Compound	Space group	Case	Theory	Result
orthorhombic Al<sub>2</sub>GaInCu<sub>4</sub>S<sub>8</sub>	Amm2, No. 38	under uniaxial strain of +2% in the [100] direction	SevenNet-l3i5 (machine-learned potential)	energy relative to the unstrained cell 2.065 meV/atom; uniaxial stress, positive in tension 1.708 GPa
monoclinic InScY<sub>6</sub>N<sub>8</sub>	C2/m, No. 12	(001) in-plane biaxial strain of -1%	DFT (r2SCAN)	energy relative to the unstrained cell 3.618 meV/atom; mean in-plane stress, positive in tension -3.971 GPa
trigonal ZrSe<sub>2</sub>O<sub>6</sub>	P-3m1, No. 164	(0001) in-plane biaxial strain of -3%	r2SCAN+D3(BJ)	energy relative to the unstrained cell 17.05 meV/atom; mean in-plane stress, positive in tension -5.713 GPa
monoclinic HfBaAsPO<sub>8</sub>	Cm, No. 8	+2.4% biaxial strain in (100), no Poisson relaxation	DFT (PBEsol)	energy relative to the unstrained cell 8.922 meV/atom; mean in-plane stress, positive in tension 4.059 GPa
triclinic AgNaI<sub>6</sub>	P-1, No. 2	(001) in-plane biaxial strain of +1.5%	DFT (r2SCAN)	energy relative to the unstrained cell 0.797 meV/atom; mean in-plane stress, positive in tension 0.187 GPa
orthorhombic PdNbSi	Pnma, No. 62	+2% biaxial strain in (001), no Poisson relaxation	PET-OMAD-S (machine-learned potential)	energy relative to the unstrained cell 14.79 meV/atom; mean in-plane stress, positive in tension 7.664 GPa
orthorhombic Cd<sub>5</sub>S<sub>3</sub>Te<sub>2</sub>	Imm2, No. 44	(010) in-plane biaxial strain of -0.75%	Stillinger-Weber (force field)	energy relative to the unstrained cell 0.993 meV/atom; mean in-plane stress, positive in tension -0.758 GPa
brookite (titanium(IV) oxide)	-	applied [001]–[010] shear of +1.12%	DFT (r2SCAN)	energy relative to the unstrained cell 0.415 meV/atom; shear stress 1.113 GPa